Calculated properties

Crystal & System & Method & Remark & Binding energy (positive if bound) relative to 2 separate atoms of interstitial H 6.6 Å into the Si0.75Ge0.25 (Fermi level at mid-gap of Si0.75Ge0.25) [eV] & Binding energy (positive if bound) relative to 2 separate atoms of interstitial H 6.6 Å into the Si0.75Ge0.25 (Fermi level at the CBM of Si0.75Ge0.25) [eV] \\
\hline
a Si vacancy with added 2 H near the interface of HfO2/SiO2 on Si0.75Ge0.25(001) strained to Si & 3.1 Å into the Si0.75Ge0.25 from interface 1, the upper (001) face of Si0.75Ge0.25 against SiO2 & r2SCAN & one site in one model; the defect moves or rebonds away from this site; not checked against measurements & 4.59 & 3.51 \\